Calculated properties

1. 4H-SiC (P63mc), Ga on Si's site next to interstitial C, 4H polytype, charge +1, Cs symmetry, local vibrational mode: the only one, mainly a stretch of C-C: r2SCAN fractional contribution of the defect's carbon atom to the kinetic energy of the mode 0.51, squared amplitude of the mode's normalized mass-weighted eigenvector on one C atom 1.25 Å from the defect's C 0.49, angle of the mode eigenvector to the crystallographic c axis at the defect's carbon atom 36 °
2. diamond cubic elemental silicon (Fd-3m), nearest-neighbor C_Si–Co_i pair, charge 0, C2v symmetry, local vibrational mode: the 2nd highest of 3 found about its light atoms: r2SCAN (remark: further local modes may be missing) fractional contribution of the defect's carbon atom to the kinetic energy of the mode 0.81, fraction of the mode's kinetic energy on a Si atom 1.98 Å from the defect's C atom (larger fraction of 2 such atoms) 0.10, fraction of the mode's kinetic energy on a Si atom 1.98 Å from the defect's C atom (smaller fraction of 2 such atoms) 0.03, fraction of the mode's kinetic energy on a Si atom 1.99 Å from the defect's C atom (larger fraction of 2 such atoms) 0.02, fraction of the mode's kinetic energy on a Si atom 1.99 Å from the defect's C atom (smaller fraction of 2 such atoms) 0.02, vibration angle of the defect's C atom from a ⟨111⟩ direction 3 °
3. monoclinic hafnium(IV) oxide (P21/c), nearest-neighbor Al_Hf–Si_Hf pair, charge -1, C1 symmetry, local vibrational mode: the highest of 3: r2SCAN fractional contribution of the defect's silicon atom to the kinetic energy of the mode 0.34, fractional contribution to the kinetic energy of the mode from one oxygen atom located 1.65 Å from the defect silicon 0.29, fractional contribution to the kinetic energy of the mode from one oxygen atom located 1.66 Å from the defect silicon 0.27